First-principles data

Formula; Space group; Case; Functional; Remark; Result; experiment
H₄Hg₂P₂BrCl; Pmm2, orthorhombic; -; SCAN+rVV10; doubtful: it includes the strain energy of another functional's geometry; E_f -0.30 eV/atom; -
B2 CdO; -; at 3 GPa; LDA; -; "electronic density of states near the Fermi level (within about 0.2 eV) 0.235 states/eV per atom; mean magnitude of the group velocity on the Fermi surface 1.668 10⁵ m/s"; -
VMoS₂Se₂; P-6m2, hexagonal; -; rev-vdW-DF2; -; "electronic density of states near the Fermi level (within about 0.2 eV) 0.456 states/eV per atom; spin polarization around the Fermi energy -40.63 %; highest spin moment of any atom 0.671 μB"; -
C6H8O5; P2/c; at 4 GPa; r2SCAN+rVV10; -; theoretical smallest valence-to-conduction band gap at the same k-point 3.372 eV; -
Mg₂AsN₃; Cmce, orthorhombic; -; r²SCAN; -; hole effective mass m_h* harmonically averaged over directions 0.989 m₀; -
Mn3Fe2Co2; Fmmm; +2.4% uniaxial strain along [001], other dimensions held; r²SCAN; -; magnetic moment 2.90 μB/atom; -
BeCd₃S₃Se; P4/mmm, tetragonal; -; PBEsol; -; "electronic density of states near the Fermi level (within about 0.2 eV) 0.136 states/eV per atom; polycrystalline shear modulus in the Voigt-Reuss-Hill approximation 40.72 GPa; VRH Young's modulus 105.5 GPa; C11 142.2 GPa; C12 54.90 GPa; C13 56.42 GPa"; -
ordered In₀.₅Ga₀.₅Al₂NAs₂; C2/m, monoclinic; -; mBEEF; -; electronic density of states near the Fermi level (within about 0.4 eV) 0.220 states/eV per atom; -
Ti4GeC2P; P-6m2; -; PET-MAD-S 1.6 (machine-learned potential); -; "C44 150.4 GPa; Hill-averaged Poisson ratio 0.217; v_L (polycrystal) 7.614 km s⁻¹; v_t (polycrystal) 4.577 km s⁻¹; Θ_D (elastic) 642.4 K"; -
NbTa₂C₃; Cmmm, orthorhombic; -; PBEsol; -; E_f -0.67 eV/atom; -
VKHFI₂; Pmmm, orthorhombic; -; PBEsol+DMFT; -; "largest long-lived d-shell local moment in the paramagnetic state 2.136 μB; maximum equal-time d-shell moment 2.351 μB"; -
CrB₂; R-3m, rhombohedral; -1.2% biaxial strain in the (10-10) plane; LAK; -; electronic density of states near the Fermi level (within about 0.2 eV) 0.340 states/eV per atom; -
CaRb₂F₂I₂; I4/mmm, tetragonal; -; PBEsol; -; "hole effective mass m_h* harmonically averaged over directions 0.926 m₀; polycrystalline shear modulus in the Voigt-Reuss-Hill approximation 12.99 GPa; VRH Young's modulus 32.10 GPa; C11 48.09 GPa; C12 27.35 GPa"; -
Hg₅Mg₂STe₆; Cm, monoclinic; -; HSE06; doubtful: two programs disagree under PBEsol; atomic volume 33.3 Å3/atom; -
GaCo₅C₂; Immm, orthorhombic; -0.5% biaxial strain in the (001) plane; HSE06; -; "electronic density of states near the Fermi level (within about 0.4 eV) 0.239 states/eV per atom; spin polarization around the Fermi energy -0.19 %; highest spin moment of any atom 1.999 μB"; -
SnSc₂MgN₄; Pmm2, orthorhombic; -; PET-MAD-S 1.6 (machine-learned potential); -; "polycrystalline shear modulus in the Voigt-Reuss-Hill approximation 71.83 GPa; VRH Young's modulus 184.9 GPa; Hill-averaged Poisson ratio 0.287; v_L (polycrystal) 7.313 km s⁻¹; v_t (polycrystal) 3.998 km s⁻¹; Θ_D (elastic) 559.6 K"; -
GaIn₂P₂As; Cm, monoclinic; -; MS0; doubtful: it includes the strain energy of another functional's geometry; E_f -0.28 eV/atom; -
As2Sb2Se3Te3; Imm2; -; AM05; -; electronic density of states near the Fermi level (within about 0.2 eV) 0.529 states/eV per atom; -
Ag15P4S16Cl3; I-43d; -3% biaxial strain in the (110) plane; AK13; -; theoretical smallest valence-to-conduction band gap at the same k-point 2.653 eV; -
CdZn4Te5; R-3m; -; PET-OMAD-S (machine-learned potential); without LO-TO splitting; highest optical phonon frequency at Γ 140 cm-1; -
AgCuSe; P63/mmc; -; PBEsol; -; "electronic density of states near the Fermi level (within about 0.2 eV) 0.043 states/eV per atom; C11 124.4 GPa; C12 137.2 GPa; C13 65.53 GPa; C33 63.05 GPa; C44 -2.66 GPa"; -
Na3CrH6; C2/m; -0.5% biaxial strain in the (001) plane; HSE06; -; magnetic moment 0.30 μB/atom; -
C₇H₇N₅O₂S; P-1, triclinic; -; HSE06+D3(BJ); -; theoretical smallest valence-to-conduction band gap at the same k-point 4.883 eV; -
Ti6C3N2; C2/m; -1% biaxial strain in the (010) plane; optPBE-vdW; -; "electronic density of states near the Fermi level (within about 0.4 eV) 0.369 states/eV per atom; elastic strain energy 3.344 meV per atom; average of the two in-plane principal stresses (tension taken as positive) -4.852 GPa"; -
AlCoIrMn; P4/nmm, tetragonal; +0.8% uniaxial strain along [001]; MS-B86bl; -; "electronic density of states near the Fermi level (within about 0.2 eV) 0.616 states/eV per atom; spin polarization around the Fermi energy 71.74 %; highest spin moment of any atom 3.174 μB"; -
Mn₃Si; Pm-3n, cubic; no spin; MS-B86bl; -; electronic density of states near the Fermi level (within about 0.2 eV) 1.425 states/eV per atom; -
Hf₃SnPb₂O₉; Cmmm, orthorhombic; -; evGW@r2SCAN; -; "photon energy at which the absorption coefficient reaches 10 μm⁻¹ 3.743 eV; reflectivity R(λ = 589 nm) 19.36 %; 589 nm refractive index 2.571; extinction coefficient at 589 nm 0.000; 193 nm refractive index 2.497; extinction coefficient at 193 nm 1.679"; -
In₄Mn₂Sc; I4/mmm, tetragonal; -; HSE06; -; E_f -0.11 eV/atom; -
CuSc₂Hf; P4/mmm, tetragonal; -; MS-PBEl; -; E_f -0.10 eV/atom; -
GaFe₄Ti₃; P4/mmm, tetragonal; +1.5% biaxial strain in the (001) plane; TM; -; "reflectivity R(λ = 589 nm) 59.04 %; 589 nm refractive index 5.041; extinction coefficient at 589 nm 3.569; 193 nm refractive index 1.115; extinction coefficient at 193 nm 2.206"; -
Pt₆CaB₂; P6/mmm, hexagonal; at 4.5 GPa; PBEsol+SOC; -; electronic density of states near the Fermi level (within about 0.2 eV) 0.306 states/eV per atom; -
RbTaCl6; R-3m; -; PET-MAD-S 1.6 (machine-learned potential); -; E_f -1.83 eV/atom; RbTaCl6 (phase not stated): formation enthalpy = -1363.9 kJ/mol (single crystal, 298 K)